Computed values

[DFT-PBEsol] anatase-phase TiO2/GeO2 superlattice with (100) interfaces, 2 and 2 cation planes in turn, stress-free (remark: not checked against measurements): energy relative to 0.5 anatase TiO2 + 0.5 rutile GeO2 = 134.4 meV per formula unit